Computed values

ωB97X-D3(BJ) gives gaseous [LiF]2 (name: lithium fluoride dimer) a Hirshfeld partial charge on each lithium atom of 0.53 e and a Hirshfeld partial charge on each fluorine atom of -0.53 e. ωB97X-D3(BJ) gives gaseous [LiH]2 (name: lithium hydride dimer) a Hirshfeld partial charge on each lithium atom of 0.37 e and a Hirshfeld partial charge on each hydrogen atom of -0.37 e.